Simulation summary

When a Ga atom (bonded to 5 O; 3.99 Å from the defect) at an O vacancy (charge 0; the missing O was bonded to 3 Ga; nearest metals Ga at 1.4 Å, Ga at 1.5 Å, Ga at 2.3 Å, Ga at 3.3 Å and Ga at 3.3 Å) in am-Ga2O3 is calculated with HSE06 on r2SCAN geometries (remark: such values missed their lab check; a learned potential made the glass), the C_Q (e²qQ/h) of ⁷¹Ga is -14.2 MHz.
We ran HSE06 on r2SCAN geometries on a Ga atom (bonded to 5 O; 2.61 Å from the defect) at interstitial H (charge -1; as a hydroxyl; nearest metals Ga at 2.6 Å, Ga at 2.7 Å, Ga at 2.8 Å, Ga at 2.9 Å and Ga at 3.0 Å) in amorphous In-Ga oxide (In:Ga = 1:5) (remark: such values missed their lab check; a learned potential made the glass; metals trap two of the electrons, and in HSE06 such forms are almost never as stable as charge +1; includes a lasting rearrangement of the glass) and found that its C_Q (e²qQ/h) of ⁷¹Ga is 12.5 MHz.
We ran LAK on r2SCAN geometries on a Ga atom (bonded to 5 O; 3.58 Å from the defect) at interstitial H (charge -1; as H on metal; nearest metals Zn at 1.6 Å, Zn at 1.8 Å, In at 2.6 Å, Ga at 3.1 Å and Ga at 3.4 Å) in amorphous In-Ga-Zn oxide (In:Ga:Zn = 2:3:1) (remark: such values missed their lab check; a learned potential made the glass; usually not the lowest form at this charge; includes a lasting rearrangement of the glass) and found that its C_Q (e²qQ/h) of ⁷¹Ga is 16.0 MHz.
We ran HSE06 on r2SCAN geometries on a Ga atom (bonded to 4 O; 3.85 Å from the defect) at interstitial H (charge +1; as a hydroxyl; nearest metals Zn at 2.5 Å, Ga at 2.5 Å, Ga at 2.5 Å, Ga at 2.6 Å and Zn at 2.8 Å) in non-crystalline Ga-Zn oxide of metal composition Ga:Zn = 1:1 (remark: such values missed their lab check; a learned potential made the glass; includes a lasting rearrangement of the glass) and found that its C_Q (e²qQ/h) of ⁷¹Ga is 12.2 MHz.
We ran HSE06 on r2SCAN geometries on a Ga atom (bonded to 4 O; 2.70 Å from the defect) at an O vacancy holding one H (charge -1; as H on metal; the missing O was bonded to 3 Ga; nearest metals Ga at 1.2 Å, Ga at 1.8 Å, Ga at 2.8 Å, Ga at 2.9 Å and Zn at 3.5 Å) in amorphous Ga-Zn oxide (Ga:Zn = 2:1) (remark: such values missed their lab check; a learned potential made the glass; metals trap two of the electrons; the sign means little, as η is near 1) and found that its C_Q (e²qQ/h) of ⁷¹Ga is -14.9 MHz.
When a Ga atom (bonded to 4 O; 3.22 Å from the defect) at interstitial H (charge +1; as a hydroxyl; nearest metals Zn at 2.3 Å, In at 2.6 Å, Ga at 2.8 Å, Zn at 2.9 Å and Ga at 2.9 Å) in amorphous In-Ga-Zn-O (In:Ga:Zn = 1:3:2) is calculated with LAK on r2SCAN geometries (remark: such values missed their lab check; a learned potential made the glass; includes a lasting rearrangement of the glass), the C_Q (e²qQ/h) of ⁷¹Ga is 21.3 MHz.
When a Ga atom (bonded to 5 O; 2.56 Å from the defect) at an O vacancy holding one H (charge -1; as H on metal; the missing O was bonded to 1 In and 2 Ga; nearest metals Ga at 1.5 Å, In at 1.6 Å, Ga at 2.3 Å, Ga at 3.3 Å and In at 3.4 Å) in amorphous In-Ga oxide (In:Ga = 1:2) is calculated with HSE06 on r2SCAN geometries (remark: such values missed their lab check; a learned potential made the glass; metals trap two of the electrons, and in HSE06 such forms are almost never as stable as charge +1), the C_Q (e²qQ/h) of ⁷¹Ga is -13.5 MHz.
When a Ga atom (bonded to 4 O; 3.74 Å from the defect) at an O vacancy holding one H (charge +1; as H on metal; the missing O was bonded to 3 Ga; nearest metals Ga at 1.9 Å, Ga at 2.0 Å, Ga at 2.3 Å, Ga at 3.4 Å and Ga at 3.4 Å) in non-crystalline Ga-Zn oxide of metal composition Ga:Zn = 5:1 is calculated with DFT-r2SCAN (remark: such values missed their lab check; a learned potential made the glass), the C_Q (e²qQ/h) of ⁷¹Ga is 12.1 MHz and the EFG tensor asymmetry is 0.86.
When a Ga atom (bonded to 4 O at 1.83 to 1.87 Å) in non-crystalline Ga-Zn oxide of metal composition Ga:Zn = 1:2 (undefected host, quenched structure no. 3) is calculated with DFT-r2SCAN (remark: such values missed their lab check; a learned potential made the glass; the sign means little, as η is near 1), the C_Q (e²qQ/h) of ⁷¹Ga is 9.6 MHz and the EFG tensor asymmetry is 0.99.
We ran DFT-r2SCAN on a Ga atom (bonded to 4 O; to 5 O without the defect; 2.17 Å from the defect) at an O vacancy (charge +2; the missing O was bonded to 3 Ga; nearest metals Ga at 2.2 Å, Ga at 2.2 Å, Ga at 2.8 Å, Ga at 2.9 Å and Ga at 3.5 Å) in non-crystalline In-Ga oxide of metal composition In:Ga = 1:1 (remark: such values missed their lab check; a learned potential made the glass) and found that its C_Q (e²qQ/h) of ⁷¹Ga is -10.6 MHz and its EFG tensor asymmetry is 0.45.
We ran HSE06 on r2SCAN geometries on a Ga atom (bonded to 4 O at 1.81 to 1.87 Å) in amorphous In-Ga-Zn oxide (In:Ga:Zn = 1:2:1) (defect-free, quenched sample 5) (remark: such values missed their lab check; a learned potential made the glass) and found that its C_Q (e²qQ/h) of ⁷¹Ga is 18.0 MHz.
When a Ga atom (bonded to 4 O; 3.74 Å from the defect) at interstitial H (charge +1; as a hydroxyl; nearest metals Zn at 2.4 Å, Zn at 2.4 Å, Zn at 2.6 Å, Ga at 2.8 Å and Zn at 2.8 Å) in amorphous In-Ga-Zn-O (In:Ga:Zn = 1:3:6) is calculated with LAK on r2SCAN geometries (remark: such values missed their lab check; a learned potential made the glass; includes a lasting rearrangement of the glass), the C_Q (e²qQ/h) of ⁷¹Ga is -11.6 MHz.
We ran HSE06 on r2SCAN geometries on a Ga atom (bonded to 5 O; 3.65 Å from the defect) at an O vacancy (charge 0; the missing O was bonded to 3 Ga; nearest metals Ga at 1.5 Å, Ga at 1.7 Å, Ga at 2.5 Å, Ga at 3.3 Å and Ga at 3.5 Å) in amorphous In-Ga-Zn oxide (In:Ga:Zn = 1:4:1) (remark: such values missed their lab check; a learned potential made the glass) and found that its C_Q (e²qQ/h) of ⁷¹Ga is -16.3 MHz.
When a Ga atom (bonded to 4 O at 1.83 to 1.87 Å) in amorphous In-Ga-Zn oxide (In:Ga:Zn = 3:2:1) (defect-free, quenched sample 6) is calculated with HSE06 on r2SCAN geometries (remark: such values missed their lab check; a learned potential made the glass), the C_Q (e²qQ/h) of ⁷¹Ga is -13.1 MHz.
When a Ga atom (bonded to 4 O; 2.82 Å from the defect) at interstitial H (charge +1; as a hydroxyl; nearest metals In at 2.5 Å, Ga at 2.6 Å, In at 2.6 Å, Ga at 2.8 Å and In at 2.8 Å) in non-crystalline In-Ga oxide of metal composition In:Ga = 2:1 is calculated with HSE06 on r2SCAN geometries (remark: such values missed their lab check; a learned potential made the glass), the C_Q (e²qQ/h) of ⁷¹Ga is 14.3 MHz.
When a Ga atom (bonded to 4 O at 1.82 to 1.90 Å) in non-crystalline In-Ga oxide of metal composition In:Ga = 3:1 (undefected host, quenched structure no. 7) is calculated with DFT-r2SCAN (remark: such values missed their lab check; a learned potential made the glass), the C_Q (e²qQ/h) of ⁷¹Ga is 14.4 MHz and the EFG tensor asymmetry is 0.86.
When a Ga atom (bonded to 4 O; 3.26 Å from the defect) at an O vacancy (charge 0; the missing O was bonded to 2 In, 1 Ga and 1 Zn; nearest metals In at 1.7 Å, In at 1.9 Å, Zn at 2.6 Å, Ga at 3.2 Å and Ga at 3.3 Å) in amorphous In-Ga-Zn-O (In:Ga:Zn = 5:1:3) is calculated with HSE06 on r2SCAN geometries (remark: such values missed their lab check; a learned potential made the glass), the C_Q (e²qQ/h) of ⁷¹Ga is 21.8 MHz.